Calculated properties

## polar orthorhombic hafnium oxide (space group Pca2₁), V_O–Y_Hf, q = +2, S = 1/2, 3-fold coordinated O site with a mean Hf–O distance of 2.10 Å, approximate C1 symmetry
PBEsol on HSE06 geometries results
remark: the electron may be partly the host's own
sum of Hf atomic spin populations: -0.02 electrons
sum of O atomic spin populations: 1.02 electrons
sum of Y atomic spin populations: 0.00 electrons

## zinc-blende ZnSe (space group F4̄3m), Ge_Zn defect, energetically preferred configuration in each charge state
DFT-HSE06 results
remark: not checked against measurements
(1+/0) donor level above the valence band: 1.27 eV
pressure coefficient of ε(+1/0) − EV: 25 meV/GPa
pressure coefficient of the (+1/0) transition level relative to the conduction band, as depth below the CBM: 47 meV/GPa

## gas-phase dissociative electron attachment e⁻ + SiCl(NMe2)2 → SiCl(NMe2)⁻ + NMe2
CCSD(T)//ωB97X-D3(BJ) results
remark: not checked against measurements
thermochemical threshold Eth(0 K): 1.75 eV

## amorphous mixed oxide of indium, gallium and zinc in the atomic proportions 1:1:4, O atom (bonded to 2 Ga and 2 Zn; to 2 Ga and 1 Zn without the defect; 3.39 Å from the defect) at an O vacancy holding one H (charge -1; as H on metal; the missing O was bonded to 2 Ga and 2 Zn; nearest metals Zn at 1.3 Å, Ga at 1.9 Å, Ga at 2.4 Å, Zn at 2.5 Å and Zn at 2.9 Å)
DFT-r2SCAN results
remark: such values missed their lab check; a learned potential made the glass; metals trap two of the electrons, and in HSE06 such forms are almost never as stable as charge +1; the sign means little, as η is near 1
oxygen-17 quadrupolar coupling C_Q: 3.49 MHz
electric field gradient asymmetry parameter: 0.99

## gas-phase ion-pair formation e⁻ + NbF5(NHMe2) → NbF5⁻ + HNMe2⁺ + e⁻
ωB97M-V//ωB97X-D3(BJ) results
remark: not checked against measurements
thermochemical threshold Eth(0 K): 7.63 eV

## step SiH₄* + F* -> SiH₃* + HF* on Si-terminated tetragonal MoSi₂(112) at 16.9 F per nm² precoverage, 1.24 nm² surface supercell
r²SCAN+rVV10//rev-vdW-DF2 results
remark: the same calculation in rev-vdW-DF2 missed its lab check on clean surfaces' barriers; the surface itself rearranges; the layer has a lower arrangement that the search missed; the layer rearranges into a lower form than its reference; may include a further rebuilding of the surface; the barrier may be too low, as DFT didn't follow the whole path
transition-state energy relative to the separately adsorbed reactants: 2.86 eV

## amorphous Ga-Zn oxide (Ga:Zn = 1:1), 12 O atoms (those within 4 Å of the defect) at an O vacancy holding one H (charge +1; as H on metal; the missing O was bonded to 2 Ga and 2 Zn; nearest metals Ga at 1.8 Å, Ga at 2.1 Å, Zn at 2.4 Å, Zn at 2.4 Å and Zn at 3.5 Å)
DFT-r2SCAN results
remark: not checked against measurements; a learned potential made the glass; without the cell's charged background, about 0.2 eV higher per unit of positive charge
mean O 1s ΔBE (initial state, same atoms, defective minus defect-free): 0.15 eV

## amorphous mixed oxide of indium, gallium and zinc in the atomic proportions 2:1:3, Zn atom (neighbours O at 2.01, 2.01, 2.04, 2.11 and 2.16 Å; nearest metal Zn at 2.92 Å; 2.62 Å from the defect) at interstitial H (charge +1; as a hydroxyl; nearest metals Zn at 2.3 Å, Zn at 2.5 Å, Zn at 2.5 Å, Zn at 2.6 Å and Ga at 2.8 Å)
DFT-r2SCAN results
remark: not checked against measurements; a learned potential made the glass; without the cell's charged background, about 0.2 eV higher per unit of positive charge; with the core hole its sign may differ
initial-state ΔBE(Zn 1s) vs. the Zn mean in the defect-free film: -0.23 eV
initial-state Zn 1s core-level binding energy shift relative to the same atom in the defect-free structure: 0.35 eV

## diffusion of H interstitials along the Σ3 (112) symmetric tilt boundary with [11̄0] tilt axis in CsCl-type RuAl
DFT-PBEsol results
remark: not checked against measurements
segregation energy relative to the same defect in bulk RuAl (negative = favourable): -0.35 eV

## α-cristobalite SiO₂(101) surface with 4.9 single silanol groups/nm², reaction O-H* + BH3 → O-BH2* + H2 (first ligand exchange), 1.63 nm² surface cell
HSE06-D3(BJ)//r²SCAN+rVV10 results
E_LUMO of the reacted slab vs. vacuum (any gas-phase product removed): -1.40 eV

## LiF(100), ligand transfer F* + NbCl5 → Cl* + NbFCl4, which hands Cl to a top Li atom (originally bonded to 5 F), surface unit cell of 1.18 nm²
rev-vdW-DF2//r²SCAN+rVV10 results
remark: not checked against measurements
binding energy of the reactant on the surface before reaction (negative if bound): -0.97 eV
ΔE (separated reactants → separated products): 0.15 eV
energy of the adsorbed product state with respect to the separated reactants: -0.61 eV
E_des(product): 0.75 eV

## gaseous Zr(NHMe)4, name: tetrakis(methylamido)zirconium
G0W0@ωB97X-D3(BJ)//ωB97X-D3(BJ) results
remark: not checked against measurements
binding energy of occupied level 1, counted from the highest, with levels of like energy grouped: 8.2 eV
binding energy of occupied level 2, counted from the highest, with levels of like energy grouped: 8.8 eV
binding energy of occupied level 3, counted from the highest, with levels of like energy grouped: 11.3 eV
binding energy of occupied level 4, counted from the highest, with levels of like energy grouped: 13.6 eV
binding energy of occupied level 5, counted from the highest, with levels of like energy grouped: 13.9 eV
binding energy of occupied level 6, counted from the highest, with levels of like energy grouped: 14.4 eV

## amorphous HfAl2O5, one Kr atom, at one cell's bottleneck, in a ring of 4 Al, 1 Hf and 5 O atoms, centred 1 Å from the nearest atom of the undisturbed glass, closest contact Kr to O 2.55 Å
r²SCAN on r²SCAN+rVV10 geometries results
remark: not checked against measurements; a learned potential made the glass; bonds of the glass change; one of the path's saddles is unconfirmed, so the barrier may be too low; a lower path may be missing; counted from a lower form of the glass
bottleneck energy of the easiest diffusion path through the glass, relative to the most stable site: 4.04 eV

## bare Nb(110), reaction N2H4 → NH2* + NH2* (dissociative adsorption), 1.23 nm² cell
r²SCAN+rVV10 results
ZPE(TS) − ZPE(adsorbed state): -0.15 eV
difference in zero-point energy between the transition state and the separated reactants: -0.09 eV
zero-point correction to E_ads before reaction: 0.06 eV
zero-point vibrational energy (ZPVE) correction to the reaction energy of the product relative to the separated reactants: -0.16 eV

## cubic diamond (carbon), Pt_C defect, μ_tot(q = -1) = 3 μB, μ_tot(q = -2) = 2 μB
DFT-HSE06 results
remark: such values missed their lab check
relaxation energy in charge state -1, from the equilibrium geometry of charge state -2: 0.20 eV
Huang–Rhys S of the final charge state -1 after a vertical transition at the geometry of charge state -2: 7.1
effective phonon energy ħΩ in charge state -1, along the -1/-2 configuration coordinate: 28 meV
relaxation energy in charge state -2, from the equilibrium geometry of charge state -1: 0.19 eV
Huang–Rhys S of the final charge state -2 after a vertical transition at the geometry of charge state -1: 6.8
effective phonon energy ħΩ in charge state -2, along the -1/-2 configuration coordinate: 29 meV

## IGZO (space group P2/m), W_In defect, Ga and Zn ordered in rows, charge +2, spin 1/2, on the In site with 6 O at a mean 2.19 Å, about Ci symmetry, nucleus: Zn with 4 O at 1.96 to 2.06 Å, 3.58 Å from the atom with the most spin, mean of 2 alike
PBEsol on HSE06 geometries results
remark: sensitive to the k-mesh; the isotropic part lacks core polarization
a_iso(⁶⁷Zn): 2.51 MHz
⁶⁷Zn anisotropic hyperfine constant b (A∥ = a + 2b): 0.28 MHz

## HfO₂:Y (Pca2₁, 6.25% cation-site substitution, 1.56% of O sites vacant for charge balance), biaxially strained (-2%) (111) film, single Hf₃₀Y₂O₆₃ SQS, coherent polarization reversal, O-crossing path through Pbcm (cation planes traversed)
DFT-r2SCAN results
remark: the same calculation in r2SCAN+rVV10 missed its lab check; real films switch at far lower fields
intrinsic Ec from the steepest slope of the path (forward): 17.8 MV/cm
theoretical intrinsic coercivity from the steepest slope of the polarization-reversal path, backward: 17.5 MV/cm

## (100)-oriented TaC with a clean surface, etch step ClF3(g) → Cl (on 1 Ta) + 3 F (each on 1 Ta) (ClF3 breaking its Cl-F bond), surface unit cell of 1.29 nm²
r²SCAN+rVV10 results
zero-point vibrational energy correction to the reaction energy, separated reactants to product: 0.04 eV

## dimolybdenum carbide (space group Pbcn), Sn_C defect, chemical potentials bounded by the elemental phases or spontaneous vacancy formation, competing compounds not considered
DFT-r2SCAN results
remark: not checked against measurements
solution energy of Sn under Mo-rich conditions, relative to bulk Sn: 6.87 eV
solution energy of Sn under C-rich conditions, relative to bulk Sn: 7.38 eV

## In-Zn-O in the amorphous phase (In:Zn at. ratio 2:1), In atom (bonded to 5 O; 3.84 Å from the defect) at an O vacancy (charge +2; the missing O was bonded to 3 In; nearest metals In at 2.3 Å, In at 2.7 Å, In at 2.8 Å, Zn at 2.9 Å and Zn at 3.0 Å)
LAK on r²SCAN geometries results
remark: such values missed their lab check, which had only other elements; a learned potential made the glass; includes a lasting rearrangement of the glass
C_Q(¹¹⁵In): 337 MHz

## gaseous NiH(dmap), dmap: 1-dimethylamino-2-propoxide
ωB97X-D3(BJ) results
dipole moment: 4.65 D

## cleavage of the Zr–O bond by H₂O₂ (O–O bond retained) in water for the Zr(OH)F₂-OZr(OH)₃ cluster model of ZrO₂, explicit solvation by 3 further H2O, 1 mol dm⁻³ etchant, mechanism in which the metal first coordinates the new ligand
PBE0-D3(BJ)/SMD//B3LYP-D4 results
remark: this method missed its lab check; the change with temperature is unreliable; the metal has fewer neighbors than in many solids, so may react far more easily than its film; the metal may hold too few waters; ωB97M-V's barriers on metals are below measured ones; forms with a further bridge, which can be much lower, were left out
log10 k (Eyring, per bond, k in s⁻¹, 80 °C, 1 M etchant): 3.9

## H/Ge(111) at a coverage of one H on every top-layer Ge atom, etch step (*Ge)Si(OH)3 + HF(g) + H2O(g) → *GeH + H2O(g) + SiF(OH)3(g) (HF breaking the last Si-Ge back bond, with H2O as the proton's relay), 1.25 nm² supercell
HSE06-D3(BJ)//r²SCAN+rVV10 with a ωB97M-V cluster correction results
remark: not checked against measurements
coadsorption energy E_coads of both reactant molecules (negative = bound): -0.95 eV
ΔE_rxn with reactants and products at infinite separation: -1.09 eV
energy change on forming the adsorbed products from the separated reactants: -1.76 eV
energy required to desorb both gaseous products: 0.68 eV

## Ga-Zn-O in the amorphous phase (Ga:Zn at. ratio 1:5), defect-free, melt-quenched sample 4
HSE06 ΔSCF on r²SCAN geometries results
remark: such values missed their lab check; a learned potential made the glass
offset of the mean oxygen 1s minus gallium 2p binding-energy difference from the crystalline beta-Ga₂O₃ value: -0.21 eV
change in the site-averaged binding-energy spacing ΔEB(O 1s − Zn 2p) on going from crystalline ZnO to the sample: -0.28 eV